{"compound": "FeCo2B", "space_group": "Pnma", "method": "r²SCAN", "shear modulus [GPa]": 112, "Young's modulus [GPa]": 290}